* amorphous In-Ga oxide (In:Ga = 1:5), Ga atom (bonded to 4 O; 3.55 Å from the defect) at an O vacancy (charge +2; the missing O was bonded to 3 Ga; nearest metals Ga at 2.1 Å, Ga at 2.6 Å, Ga at 2.7 Å, Ga at 3.1 Å and Ga at 3.4 Å): r2SCAN (remark: such values missed their lab check; a learned potential made the glass; includes a lasting rearrangement of the glass) quadrupole coupling C_Q of ⁷¹Ga -18.4 MHz, field-gradient asymmetry η 0.15
* low-density a-InGaZnO₄ (ρ = 4.75 g/cm³), Ga atom (bonded to 4 O at 1.78 to 1.97 Å), defect-free, quenched sample 1: LAK on r²SCAN geometries (remark: such values missed their lab check; a learned potential made the glass) quadrupole coupling C_Q of ⁷¹Ga 27.3 MHz
* Ga₂O₃ (amorphous), Ga atom (bonded to 6 O at 1.90 to 2.24 Å), defect-free, quenched sample 2: HSE06 on r²SCAN geometries (remark: such values missed their lab check; a learned potential made the glass) quadrupole coupling C_Q of ⁷¹Ga -14.0 MHz
* amorphous oxide of In and Ga in the atomic ratio 3:1, Ga atom (bonded to 4 O; 2.86 Å from the defect) at an O vacancy (charge +2; the missing O was bonded to 2 In and 1 Ga; nearest metals In at 2.5 Å, In at 2.6 Å, Ga at 2.9 Å, Ga at 3.1 Å and In at 3.5 Å): LAK on r²SCAN geometries (remark: such values missed their lab check; a learned potential made the glass) quadrupole coupling C_Q of ⁷¹Ga -9.1 MHz
* amorphous In-Ga-Zn-O (In:Ga:Zn = 1:4:1), Ga atom (bonded to 4 O; 3.95 Å from the defect) at an O vacancy (charge 0; the missing O was bonded to 1 In and 2 Ga; nearest metals Ga at 1.6 Å, Ga at 1.7 Å, In at 2.0 Å, Ga at 3.0 Å and Ga at 3.3 Å): r2SCAN (remark: such values missed their lab check; a learned potential made the glass) quadrupole coupling C_Q of ⁷¹Ga 17.7 MHz, field-gradient asymmetry η 0.69
* amorphous In-Ga-Zn-O (In:Ga:Zn = 1:3:2), Ga atom (bonded to 4 O at 1.79 to 1.91 Å), defect-free, quenched sample 5: HSE06 on r²SCAN geometries (remark: such values missed their lab check; a learned potential made the glass) quadrupole coupling C_Q of ⁷¹Ga 23.4 MHz
* amorphous oxide of Ga and Zn in the atomic ratio 2:1, Ga atom (bonded to 4 O at 1.78 to 1.88 Å), defect-free, quenched sample 1: r2SCAN (remark: such values missed their lab check; a learned potential made the glass) quadrupole coupling C_Q of ⁷¹Ga -18.4 MHz, field-gradient asymmetry η 0.85
* amorphous In-Ga-Zn-O (In:Ga:Zn = 1:3:6), Ga atom (bonded to 4 O; 3.84 Å from the defect) at an O vacancy (charge 0; the missing O was bonded to 1 Ga and 3 Zn; nearest metals Zn at 1.5 Å, Ga at 1.5 Å, Zn at 2.0 Å, Zn at 2.3 Å and Zn at 3.4 Å): r2SCAN (remark: such values missed their lab check; a learned potential made the glass) quadrupole coupling C_Q of ⁷¹Ga 10.0 MHz, field-gradient asymmetry η 0.03
* amorphous In-Ga-Zn-O (In:Ga:Zn = 2:1:1), Ga atom (bonded to 4 O; 3.02 Å from the defect) at an O vacancy holding one H (charge -1; as H on metal; the missing O was bonded to 1 In, 1 Ga and 1 Zn; nearest metals Zn at 1.9 Å, In at 2.2 Å, Ga at 2.4 Å, Ga at 3.0 Å and Ga at 3.4 Å): HSE06 on r²SCAN geometries (remark: such values missed their lab check; a learned potential made the glass; metals trap two of the electrons, and in HSE06 such forms are almost never as stable as charge +1; includes a lasting rearrangement of the glass) quadrupole coupling C_Q of ⁷¹Ga 25.5 MHz
* amorphous In-Ga-Zn-O (In:Ga:Zn = 1:2:1), Ga atom (bonded to 4 O; 2.52 Å from the defect) at interstitial H (charge -1; as a hydroxyl; nearest metals Zn at 2.4 Å, Ga at 2.5 Å, Zn at 2.6 Å, Ga at 2.7 Å and Zn at 2.7 Å): LAK on r²SCAN geometries (remark: such values missed their lab check; a learned potential made the glass; it may ionize in a larger cell; metals trap two of the electrons, and in HSE06 such forms are almost never as stable as charge +1) quadrupole coupling C_Q of ⁷¹Ga 20.9 MHz
* amorphous In-Ga-Zn-O (In:Ga:Zn = 4:2:3), Ga atom (bonded to 4 O; 3.78 Å from the defect) (the lower in coupling of 2 such) at an O vacancy (charge 0; the missing O was bonded to 2 In and 1 Ga; nearest metals Ga at 1.4 Å, In at 1.8 Å, In at 2.3 Å, Zn at 2.7 Å and Zn at 3.4 Å): LAK on r²SCAN geometries (remark: such values missed their lab check; a learned potential made the glass) quadrupole coupling C_Q of ⁷¹Ga 11.2 MHz
* amorphous oxide of Ga and Zn in the atomic ratio 1:2, Ga atom (bonded to 4 O; 2.28 Å from the defect) at interstitial H (charge -1; as a hydroxyl; nearest metals Ga at 2.3 Å, Ga at 2.5 Å, Ga at 2.6 Å, Zn at 3.1 Å and Zn at 3.1 Å): r2SCAN (remark: such values missed their lab check; a learned potential made the glass; metals trap two of the electrons, and in HSE06 such forms are almost never as stable as charge +1) quadrupole coupling C_Q of ⁷¹Ga -13.8 MHz, field-gradient asymmetry η 0.56
* amorphous In-Ga oxide (In:Ga = 2:1), Ga atom (bonded to 5 O at 1.92 to 1.97 Å), defect-free, quenched sample 1: LAK on r²SCAN geometries (remark: such values missed their lab check; a learned potential made the glass) quadrupole coupling C_Q of ⁷¹Ga 21.4 MHz
* amorphous In-Ga-Zn oxide (In:Ga:Zn = 3:1:1), Ga atom (bonded to 4 O; to 5 O without the defect; 2.30 Å from the defect) at an O vacancy (charge +2; the missing O was bonded to 1 In and 2 Ga; nearest metals Ga at 2.0 Å, In at 2.1 Å, Ga at 2.3 Å, Zn at 2.7 Å and In at 3.4 Å): r2SCAN (remark: such values missed their lab check; a learned potential made the glass) quadrupole coupling C_Q of ⁷¹Ga -13.7 MHz, field-gradient asymmetry η 0.44
* amorphous oxide of Ga and Zn in the atomic ratio 1:1, Ga atom (bonded to 5 O; 2.36 Å from the defect) at interstitial H (charge -1; as a hydroxyl; nearest metals Ga at 2.4 Å, Zn at 2.4 Å, Zn at 2.7 Å, Zn at 3.1 Å and Zn at 3.2 Å): HSE06 on r²SCAN geometries (remark: such values missed their lab check; a learned potential made the glass; metals trap two of the electrons, and in HSE06 such forms are almost never as stable as charge +1; includes a lasting rearrangement of the glass) quadrupole coupling C_Q of ⁷¹Ga -16.4 MHz
* amorphous oxide of In and Ga in the atomic ratio 1:1, Ga atom (bonded to 4 O at 1.82 to 1.89 Å) (the higher in coupling of 2 such), defect-free, quenched sample 1: HSE06 on r²SCAN geometries (remark: such values missed their lab check; a learned potential made the glass) quadrupole coupling C_Q of ⁷¹Ga 14.0 MHz
* amorphous oxide of Ga and Zn in the atomic ratio 5:1, Ga atom (bonded to 5 O at 1.90 to 1.99 Å) (the higher in coupling of 2 such), defect-free, quenched sample 2: HSE06 on r²SCAN geometries (remark: such values missed their lab check; a learned potential made the glass) quadrupole coupling C_Q of ⁷¹Ga 13.6 MHz
* amorphous In-Ga-Zn-O (In:Ga:Zn = 1:1:4), Ga atom (bonded to 4 O at 1.83 to 1.87 Å), defect-free, quenched sample 3: r²SCAN with semicore states (remark: such values missed their lab check; a learned potential made the glass) quadrupole coupling C_Q of ⁷¹Ga -10.3 MHz
* amorphous oxide of Ga and Zn in the atomic ratio 1:5, Ga atom (bonded to 4 O at 1.82 to 1.91 Å), defect-free, quenched sample 1: LAK on r²SCAN geometries (remark: such values missed their lab check; a learned potential made the glass) quadrupole coupling C_Q of ⁷¹Ga 17.7 MHz